Calculated properties

According to HISS, an As dangling bond (backed by two Ga) with added SH near the interface of Al2O3 on As-terminated GaAs(001) (0.7 Å deep in GaAs, interface 1, top As-terminated GaAs(001)/Al2O3 interface) (remark: one site in one model; the site was built around H, so may be tight; a lower structure may be missing; not checked against measurements) has a dissociation energy into the defect plus a free SH radical (positive if bound), charge +1 conserved of 0.86 eV.
According to DFT (r2SCAN), a Si dangling bond (backed by three O) with added SH near the interface of SiO2 on Si0.75Ge0.25(001) strained to Si (at a depth of 3.6 Å in amorphous SiO2 from interface 2) (remark: one site in one model; the site was built around H, so may be tight; a lower structure may be missing; its depth differs with its charge; not checked against measurements) has a dissociation energy into the defect plus a free SH radical (positive if bound), charge 0 conserved of 4.07 eV, an energy released on binding a free SH radical, E_F at the VBM of Si0.75Ge0.25 of 4.07 eV, a passivation energy relative to a free SH radical (positive for binding), mid-gap Fermi level in Si0.75Ge0.25 of 4.07 eV and an energy released on binding a free SH radical, E_F at the CBM of Si0.75Ge0.25 of 4.07 eV.
According to hybrid DFT (HSE06), a Si dangling bond (backed by three O) with added SH near the interface of SiO2 on Si0.5Ge0.5(001) strained to Si (3.2 Å into the amorphous SiO2 from interface 2) (remark: one site in one model; the site was built around H, so may be tight; a lower structure may be missing; its depth differs with its charge; not checked against measurements) has a dissociation energy into the defect plus a free SH radical (positive if bound), charge 0 conserved of 4.00 eV, an energy released on binding a free SH radical, E_F at the VBM of Si0.5Ge0.5 of 4.00 eV, a passivation energy relative to a free SH radical (positive for binding), mid-gap Fermi level in Si0.5Ge0.5 of 4.00 eV and an energy released on binding a free SH radical, E_F at the CBM of Si0.5Ge0.5 of 4.00 eV.
According to hybrid DFT (HSE06), an As dangling bond (backed by one Al, one Ga and one In) with added SH near the interface of Al2O3 on As-terminated In0.5Ga0.5As(001) (site in In0.5Ga0.5As, distance to interface 2 = 0.8 Å, lower (001) face with As termination, next to Al2O3) (remark: one site in one model; the carrier is trapped on other atoms nearby; the site was built around H, so may be tight; a lower structure may be missing; the passivant also bonds to other atoms; includes a wider rearrangement of the stack; a nearby site is lower; a lower state of another sort isn't counted; not checked against measurements) has a dissociation energy into the defect plus a free SH radical (positive if bound), charge 0 conserved of 1.97 eV.
At the HISS level, a SH-treated Ga dangling bond (N3 back-bonded) near the SiO2/GaN interface on the polar faces (interface 1 (SiO2 on Ga-polar GaN(0001)), 0.7 Å into the GaN) (remark: one site in one model; the site was built around H, so may be tight; a lower structure may be missing; the passivant also bonds to other atoms; its depth differs with its charge; not checked against measurements) shows a dissociation energy into the defect plus a free SH radical (positive if bound), charge 0 conserved of 3.08 eV, a passivation energy relative to a free SH radical (positive for binding), mid-gap Fermi level in GaN of 1.63 eV and an energy released on binding a free SH radical, E_F at the CBM of GaN of 3.08 eV.
At the HISS level, an O vacancy with added SH near the interface of amorphous Al2O3 on amorphous InGaZnO4 (0.2 Å into the amorphous InGaZnO4 from interface 1) (remark: one site in one model; a lower structure may be missing; the passivant doesn't stay bonded at the defect; an unsure charge correction; not checked against measurements) shows a binding energy with respect to a gas-phase SH radical (positive when bound) for E_F at the valence band edge of amorphous InGaZnO4 of 9.05 eV and a binding energy with respect to the gas-phase SH radical (positive when bound) for a Fermi level in the middle of the amorphous InGaZnO4 band gap of 3.72 eV.